Computed values

crystal & space group & case & functional & remark & density of states within about 0.2 eV of the Fermi level [states/eV per atom] \\
\hline
Ga$_4$ZnMg$_5$ & P4/mmm, #123 & (110) slab, thickness t = 7.0 Å & HSE06 & doubtful & 0.307 \\
BaPdZnAl & R3m & (11-20) surface, 10.9 Å film & LDA & - & 0.700 \\